DFT results

Compound  Symmetry  Theory  Volume-normalised absorption cross-section of a small spherical particle in water over 400–700 nm [μm²/μm³]  Volume-normalised absorption cross-section of a small spherical particle in water over 700–1350 nm [μm²/μm³]
La3 P4 Pd7  No. 12  r2SCAN  14  5.7